crystal; symmetry; system; functional; formation energy with Fermi level in mid gap [eV]
RbNdMo2O8; Pbcn; interstitial H, in the growth that favours it most; r2SCAN with HSE06 band edges; 0.41